Simulation summary

Crystal, System, Theory, Remark, Ionisation energy [eV]
V₂O₅, sheet, hybrid DFT (HSE06), -, 9.90
ZrSe₂, sheet, DFT-PBEsol, -, 5.53
SnO, "sheet, -0.8% biaxial strain in its plane", DFT-PBEsol, -, 5.44
ordered AlTe₀.₅Se₀.₅, sheet, DFT-PBEsol, -, 5.56
WSSe, "sheet, +1% uniaxial strain along a shortest lattice vector", DFT-PBEsol, -, 5.39
ordered AlSe₀.₅S₀.₅, sheet, hybrid DFT (HSE06), -, 6.64
SbAsN2, sheet, PW91, -, 4.91
In2SeS, "sheet, +1.2% biaxial strain in its plane", DFT (r2SCAN), doubtful, 6.40
CdHgBr4, "sheet, +1.6% uniaxial strain in its plane, at right angles to a shortest lattice vector", DFT-PBE, -, 7.07
ordered Mo₀.₇₅W₀.₂₅SSe, sheet, DFT (LDA), doubtful, 5.49
HfSe₂, sheet, HSEsol, -, 6.15
Sb₂S₃, "sheet, +0.5% biaxial strain in its plane", PBEsol+D3, -, 5.95
Bi2Se2Te, "sheet, -0.8% biaxial strain in its plane", HSE06@PBE, -, 6.09
ordered MoS₀.₅Se₁.₅, "sheet, +1.6% uniaxial strain along a shortest lattice vector", HSE06@PBE, doubtful, 5.41
SnSSe, sheet, DFT (r2SCAN), doubtful, 6.71
ordered In₀.₇₅Ga₀.₂₅Se₀.₇₅S₀.₂₅, "sheet, -1.5% biaxial strain in its plane", MS2, doubtful, 6.17